DFT results

## pristine W(110), (cyclopentadienyl)trimethoxohafnium adsorbed on a full inhibitor layer of bis(dimethylamino)dimethylsilane (bound by SiMe2(NMe2)2 → SiC4H12N* + C2H6N*; 1.3 per nm²), less one molecule per cell,, 1.48 nm² cell
optB88-vdW//r2SCAN+rVV10 results
remark: not checked against measurements
molecular E_ads, negative for exothermic adsorption: -2.26 eV

## amorphous In-Ga-Zn oxide (In:Ga:Zn = 3:1:2), O atom (neighbours Zn at 2.12 Å (which has 5 O), In at 2.14 Å (6 O), In at 2.23 Å (4 O), In at 2.25 Å (6 O); 3.32 Å from the defect) at an O vacancy (charge +1; the missing O was bonded to 2 In, 1 Ga and 1 Zn; nearest metals In at 1.7 Å, In at 1.9 Å, Ga at 2.2 Å, Zn at 3.0 Å and Ga at 3.4 Å)
HSE06 on r2SCAN geometries results
remark: a learned potential made the glass; it may ionize in a larger cell; this form is never the stable one in HSE06
s contribution to the local spin moment in the PAW sphere: 0.005 electrons
p spin population ρp inside the atom's PAW sphere: 0.043 electrons

## wurtzite GaN (P63mc), Co on Ga's site, charge -1, spin 3/2, about C3v symmetry, nucleus: Ga with 4 N at 1.94 to 1.95 Å, 5.17 Å from the atom with the most spin
HSE06 results
CQ(⁶⁹Ga): -1.78 MHz
ηQ: 0.00
spin density integrated over the atom's Voronoi cell: 0.001 electrons

## hydrogenated amorphous SiCN with 21 atomic percent hydrogen (simulated as Si46N32C26H28), one NO molecule, at one cell's bottleneck, in a ring of 11 Si, 7 C and 4 N atoms, centred 1.89 Å from the nearest atom of the undisturbed glass, closest contact O to H 2.05 Å
rev-vdW-DF2 on r2SCAN+rVV10 geometries results
remark: not checked against measurements; the glass is a bond-switching model; the search can miss sites where the gas takes an electron or reacts; for the intact gas, which may also react with the glass
activation energy for permeation, from the gas phase to the top of the easiest path through the glass: 0.35 eV
migration barrier from the lowest-energy site to the highest saddle point on the most favorable path through the glass: 0.70 eV

## gas-phase reaction Te(OiPr)2 → TeH(OiPr) + Me2CO
ωB97M(2)//PBE0-D3(BJ) results
remark: not checked against measurements
one-step enthalpic barrier at 298 K: 183.4 kJ/mol

## Ru, niobium–vacancy pair, in the lowest form on its migration path
r2SCAN results
remark: a rival form or path lies close; the same calculation in PBEsol missed its lab check
minimum principal component of the elastic dipole tensor (positive = expansive): -3.0 eV
middle principal value of the elastic dipole tensor Pij (positive = expands the crystal): -1.0 eV
highest principal component of the elastic dipole tensor, P_max (positive for expansion of the host): 2.6 eV

## the gas-phase dissociative electron attachment e⁻ + AlCpCl2 → AlCpCl⁻ (rearranged) + Cl
PBE0-D3(BJ)//ωB97X-D3(BJ) results
remark: not checked against measurements
0 K thermochemical limit for the reaction: 3.03 eV

## CNH2(ads) → NH2(ads) + C(ads) on Mo(110)
harmonic transition-state theory on r2SCAN+rVV10//rev-vdW-DF2 results
remark: the same calculation in rev-vdW-DF2 missed its lab check on barriers
log10 of the forward rate coefficient in s⁻¹ at 200 °C: 2.4
log10 of the forward rate coefficient in s⁻¹ at 300 °C: 4.3
log10 of the forward rate coefficient in s⁻¹ at 400 °C: 5.7
log10 of the reverse rate constant in s⁻¹ at 300 °C, per site at unit coverages: -4.1

## gas-phase reaction Al(CH3)3 + Si(NH2)4 → Al(NHSi(NH2)3)(CH3)2 + CH4, second reactant: a molecular model of an amino group; surface modeled: silicon nitride
CCSD(T)//ωB97X-D3(BJ) results
remark: not checked against measurements; the new group bends back onto the metal, which a surface may not allow
enthalpy of reaction at 298 K: -161.8 kJ/mol

## polar orthorhombic (Pca21) ZrO2 with Mn on 6.25% of the cation sites and compensating vacancies on 3.12% of the O sites, stress-free, one quasi-random Zr30Mn2O62 cell, uniform polarization reversal through the tetragonal structure
r2SCAN results
remark: the same calculation in r2SCAN+rVV10 missed its lab check; probably an upper bound; real films switch at far lower fields
intrinsic switching field from the maximum slope of the energy path, forward: 7.7 MV/cm
intrinsic coercive field for backward switching, from the steepest slope of the energy path: 4.3 MV/cm

## Sc- and P-codoped o-HfO2 (Pca2₁), Sc at 9.38% and P at 9.38% of the cation sublattice, stress-free, one quasi-random Hf26Sc3P3O64 cell, single domain, axis 1 the long one and 3 along the polarization as counted from fluorite
HSE06 results
remark: not checked against measurements; functionals disagree widely
piezoelectric strain coefficient d33: 1.0 pm/V
film piezoelectric modulus d33,f under substrate clamping, along c: -1.27 pm/V

## the gas-phase silylation RhCl(PF3)2 + SiH4 → Rh(SiH3)(PF3)2 + HCl
ωB97X-D3(BJ) results
entropy of reaction at 298 K and 1 bar: 5.8 J/(mol K)
zero-point energy correction to the reaction enthalpy: -2.8 kJ/mol

## hydrogen-covered (000-1) face of 4H-SiC with bilayer-high surface steps, reaction Cl(g) + H* → HCl(g) (abstraction by a radical) at a surface Si atom at a step's edge, 2.62 nm² cell
ωB97M-V//r2SCAN+rVV10 with a CCSD(T) cluster correction results
remark: not checked against measurements; a carrier lies partly on the slab's underside; the surface has already gained unpaired spins
ΔE_ads before reaction (negative if bound): -0.79 eV

## C11b MoSi2, vanadium at the molybdenum position
PBEsol results
remark: not checked against measurements
defect relaxation volume: -2.5 Å³
dE_f/dε for biaxial strain in the (001) plane, tension positive: 83 meV/%
dE_f/dε (uniaxial stress ∥ [100], tensile ε > 0): 31 meV/%

## two-atom system of uncharged Si and Sb in free space, lowest electronic state found, head-on collision, by centre-of-mass energy
scalar-relativistic PBE0 results
remark: not checked against measurements; the basis may hold a barely bound electron too tightly
minimum approach distance at an energy of 3000 eV: 0.3732 Å

## reaction 2 Ni(dmap)2(g) + 2 SiCl4(g) → Ni2Si(s) + 2 CH3N(CH3)CH2C(CH3)O(g) + 2 CH3NCH2(g) + SiCl2(g) + 3 C2H2(g) + 6 HCl(g) + 2 H2O(g), dmap: 1-dimethylamino-2-propoxide
ωB97M-V with measured sublimation enthalpies and rev-vdW-DF2's formation energy of the solid results
remark: this method missed its lab check
enthalpy change of the reaction at 298 K: 13.78 eV

## InGaZnO4 (amorphous), Ga atom (neighbours O at 1.85, 1.87, 1.89 and 1.95 Å; nearest metal Zn at 3.12 Å; 3.78 Å from the defect) at an O vacancy (charge +2; the missing O was bonded to 3 In and 1 Ga; nearest metals In at 2.2 Å, Ga at 2.2 Å, In at 2.4 Å, In at 2.9 Å and Zn at 3.5 Å)
r2SCAN ΔSCF results
remark: not checked against measurements; a learned potential made the glass; without the cell's charged background, about 0.2 eV higher per unit of positive charge
gallium 2p core-level binding energy minus its mean value in the film without defects: 0.86 eV

## hydroxylated monoclinic ZrO2(-111) surface (4.5 bridging OH/nm²), surface O atom (bonded to Zr, and to Si of the adsorbate; accepting an H bond from O; 0.4 Å above the adsorbate-free surface's top heavy atom) beside the adsorbed product of the step O-H* + SiCl4 → O-SiCl3* + HCl, coverage 0.75 per nm²
r2SCAN ΔSCF on r2SCAN+rVV10 geometries results
remark: its lab check passed, but had no case like this; the product may have lower forms
O 1s XPS peak position on a binding-energy scale zeroed at the adsorbate-free surface's vacuum level and calibrated with one measured line: 535.58 eV
binding energy offset of the oxygen 1s photoemission peak from the substrate's own peak: 0.92 eV
O 1s XPS shift due to initial-state effects, measured from the substrate's own peak: 0.16 eV
final-state component of the O 1s CLS (referenced to the substrate line): 0.76 eV

## amorphous multicomponent oxide with In, Ga and Zn cations in a mole ratio of 3:1:1, O atom (bonded to 4 In at 2.20 to 2.26 Å), defect-free, quenched sample 1
LAK on r2SCAN geometries results
remark: such values missed their lab check; a learned potential made the glass
oxygen-17 quadrupolar coupling C_Q: 2.21 MHz

## Ir65P35 in the amorphous state, melt-quenched
r2SCAN on PBEsol geometries results
remark: a learned potential made the glass
approximate Ir contribution to the projected density of states at the Fermi level: 94 %
approximate P contribution to the projected density of states at the Fermi level: 6 %

## Ge-O cleavage by aqueous HO2⁻ (O-O bond preserved) in a Ge(OH)3-OGe(OH)3 cluster representing GeO2, 3 further explicit waters, etchant at 1 mol/L, associative path
ωB97M-V/SMD//B3LYP-D4 results
remark: this method missed its lab check; the change with temperature is unreliable
Gibbs free energy of activation ΔG‡ at 80 °C for the greatest climb from the reactants or any previously reached minimum: 47.2 kJ/mol
log₁₀(k_TST/s⁻¹) per bond (80 °C, [etchant] = 1 M): 5.9

## amorphous Ga-Zn oxide (Ga:Zn = 5:1), O atom (bonded to 3 Ga and 1 Zn; 3.23 Å from the defect) at interstitial H (charge -1; as H on metal; nearest metals Zn at 1.7 Å, Ga at 1.7 Å, Zn at 3.1 Å, Ga at 3.2 Å and Zn at 3.2 Å)
r2SCAN results
remark: not checked against measurements; a learned potential made the glass; usually not the lowest form at this charge; includes a lasting rearrangement of the glass; without the cell's charged background, about 0.2 eV higher per unit of positive charge; with the core hole its sign may differ
initial-state O 1s core-level shift (CLS) from the mean O binding energy in the defect-free film: 0.95 eV
initial-state O 1s core-level binding energy shift relative to the same atom in the defect-free structure: 0.01 eV

## bare W(110) versus methylated amorphous SiO2 (a model of SiOCH), with 2.8 Si-CH3 and 1.4 OH per nm², initial uptake of bis(ethylcyclopentadienyl)ruthenium after the inhibitor acetic acid (100 Pa; a full layer wherever it stays), precursor at 10 Pa
transition-state theory on rev-vdW-DF2//r2SCAN+rVV10 (no better than guessing on published processes) results
remark: this method missed its lab check on sticking probabilities; first steps on ideal surfaces, not a film's selectivity; one patch of a glass that a learned potential made; the slab may have a lower form; this approach missed its lab check on selectivity; uptake on W(110) is rough
base-10 logarithm of the uptake rate on W(110) relative to SiOCH at 150 °C: -13.6
base-10 logarithm of the uptake rate on W(110) relative to SiOCH at 250 °C: -12.2
base-10 logarithm of the uptake rate on W(110) relative to SiOCH at 350 °C: -11.1

## beta-SiC, carbon–silicon divacancy, 3C polytype, charge 0, spin 1, about C3v symmetry, nucleus: C with 4 Si at 1.88 to 1.91 Å, 2.98 Å from the atom with the most spin, mean of 6 alike
DD-PBE0 on HSE06 geometries results
isotropic HFCC for ¹³C: 6.11 MHz
anisotropic ¹³C HFC A_aniso (A∥ = A_iso + 2A_aniso): 1.67 MHz
spin density integrated over the atom's Voronoi cell: 0.030 electrons